Computed values

r2SCAN+rVV10 run on KTcH2Br8 in P-1 finished: CB effective mass mn* within the layers = 2.2 m_0, n-type DOS effective mass = 5.4 m_0, 300 K effective density of conduction-band states NC = 3.1e+20 per cm³, energy separation to the next conduction band of the same spin = 0.94 eV, mh = 7.5 m_0, in-plane hole effective mass = 6.6 m_0
r2SCAN+rVV10 run on monoclinic MnGeS3 in P21/c finished: CB effective mass mn* within the layers = 2.7 m_0, n-type DOS effective mass = 5.9 m_0, 300 K effective density of conduction-band states NC = 3.6e+20 per cm³, energy separation to the next conduction band of the same spin = 0.00 eV, mh = 2.3 m_0, in-plane hole effective mass = 1.5 m_0
r2SCAN+rVV10 run on ZrOF2 in Pca21 finished: CB effective mass mn* within the layers = 2.9 m_0, n-type DOS effective mass = 11 m_0, 300 K effective density of conduction-band states NC = 8.8e+20 per cm³, energy offset of the second conduction band from the first = 0.00 eV, mh = 2.7 m_0, in-plane hole effective mass = 1.8 m_0
r2SCAN+rVV10 run on monoclinic HoUSe4 in C2/m finished: CB effective mass mn* within the layers = 5.4 m_0, n-type DOS effective mass = 6.4 m_0, 300 K effective density of conduction-band states NC = 4e+20 per cm³, energy separation to the next conduction band of the same spin = 0.03 eV, mh = 1.1 m_0, in-plane hole effective mass = 0.86 m_0
r2SCAN+rVV10 run on triclinic AuN2Te in P-1 finished: CB effective mass mn* within the layers = 0.51 m_0, n-type DOS effective mass = 2.9 m_0, 300 K effective density of conduction-band states NC = 1.2e+20 per cm³, energy offset of the second conduction band from the first = 1.82 eV, mh = 1.7 m_0, in-plane hole effective mass = 1.1 m_0
r2SCAN+rVV10 run on triclinic NpH4I5 in P1 finished: CB effective mass mn* within the layers = 3.0 m_0, n-type DOS effective mass = 2.8 m_0, 300 K effective density of conduction-band states NC = 1.2e+20 per cm³, energy separation to the next conduction band of the same spin = 0.51 eV, absolute energy difference between the majority- and minority-spin conduction band edges = 0.03 eV, mh = 18 m_0
r2SCAN+rVV10 run on monoclinic C5H4N2O4Zn in P21/c finished: CB effective mass mn* within the layers = 11 m_0, n-type DOS effective mass = 13 m_0, 300 K effective density of conduction-band states NC = 1.2e+21 per cm³, energy offset of the second conduction band from the first = 0.00 eV, mh = 5.5 m_0, in-plane hole effective mass = 3.9 m_0
r2SCAN+rVV10 run on triclinic C28H16Cu2F8N2O10 in P-1 finished: CB effective mass mn* within the layers = 13 m_0, n-type DOS effective mass = 6.5 m_0, 300 K effective density of conduction-band states NC = 4.2e+20 per cm³, energy separation to the next conduction band of the same spin = 0.04 eV, absolute energy difference between the majority- and minority-spin conduction band edges = 1.47 eV, mh = 21 m_0
r2SCAN+rVV10 run on orthorhombic platinum dioxide in Cmce finished: CB effective mass mn* within the layers = 0.90 m_0, n-type DOS effective mass = 3.2 m_0, 300 K effective density of conduction-band states NC = 1.4e+20 per cm³, energy offset of the second conduction band from the first = 0.50 eV, mh = 4.4 m_0, in-plane hole effective mass = 3.0 m_0
r2SCAN+U+rVV10 run on rhombohedral Hg3MnBr8 in R-3m finished: CB effective mass mn* within the layers = 0.30 m_0, n-type DOS effective mass = 0.29 m_0, 300 K effective density of conduction-band states NC = 3.9e+18 per cm³, energy separation to the next conduction band of the same spin = 0.16 eV, mh = 2.6 m_0, valence-band density-of-states effective mass = 3.7 m_0
r2SCAN+rVV10 run on TlBr5 in Cm finished: CB effective mass mn* within the layers = 2.5 m_0, n-type DOS effective mass = 3.7 m_0, 300 K effective density of conduction-band states NC = 1.8e+20 per cm³, energy offset of the second conduction band from the first = 0.26 eV, mh = 1.5 m_0, in-plane hole effective mass = 1.1 m_0
r2SCAN+rVV10 run on triclinic tellurium dioxide in P-1 finished: CB effective mass mn* within the layers = 0.63 m_0, n-type DOS effective mass = 1.3 m_0, 300 K effective density of conduction-band states NC = 3.8e+19 per cm³, energy offset of the second conduction band from the first = 0.16 eV, mh = 2.7 m_0, in-plane hole effective mass = 2.2 m_0